[r²SCAN] RbMoF4 (#14): E_form = -2.79 eV atom⁻¹
[Boltzmann equation in r²SCAN+rVV10] wurtzstannite Ag2ZnSnS4: relative coherence contribution to the lattice thermal conductivity at 300 K (BTE, r2SCAN) = 9.93 %, lattice thermal conductivity anisotropy ratio κ_max/κ_min at 300 K (BTE, r2SCAN) = 2.13, lattice contribution to the thermal conductivity along the least conducting axis at 300 K, calculated by solving the BTE with the r²SCAN functional = 0.88 W/m-K, mean phonon Γ/ω (r2SCAN+vdW, 300 K) = 3.4 %, κl,avg (300 K, phonon BTE, r2SCAN) = 1.29 W/m-K
[HSE06 with independent particles, at long wavelengths] CrH3 (#167), wavelength: 193: long-wavelength refractive index (HSE06-IPA) = 2.30, HSE06 independent-particle birefringence in the long-wavelength limit = 0.034
[r²SCAN+DMFT at 600 K with a fixed double counting] CoPt2 (#139), double counting: fixed, bands: r2scan, kelvin: 600: relative change in resistivity for a tenfold reduction in the assumed scattering rate = 34 %, electronic thermal conductivity κe in the paramagnetic state at 600 K from DMFT = 46.2 W/m-K